Calculated properties

A surface Co atom (bonded to 9 Co, and to S of the adsorbate; level with the adsorbate-free surface's top heavy atom) beside reacted MeSO3H (split into CH3O2S (on Co) and OH (on Co)) on bare Co(0001) surface (coverage 1.19 per nm²) was studied in r2SCAN ΔSCF on r2SCAN+rVV10 geometries (remark: its lab check passed, but had no case like this; its calibration, in a metal, may not carry over; other products may be lower; about the mean of a spin-split line), where its core-level Co 2p3/2 binding energy (from the Fermi level, calibrated to one measured line) equals 778.32 eV.

Within PBEsol ΔSCF on r2SCAN+rVV10 geometries, a surface Co atom (bonded to 7 Si, and to Si of the adsorbate; 0.5 Å below the adsorbate-free surface's top heavy atom; one of 2 alike) beside reacted Si2H6 (split into SiH3 (on Co) and SiH3 (on Co and Si)) on Si-terminated bare CoSi2(111) surface (outermost trilayer Si-Co-Si) (coverage 0.91 per nm²) (remark: its lab check passed, but had no case like this; its calibration, in a metal, may not carry over; other products may be lower) is found to have a core-level Co 2p3/2 binding energy (from the Fermi level, calibrated to one measured line) of 778.57 eV.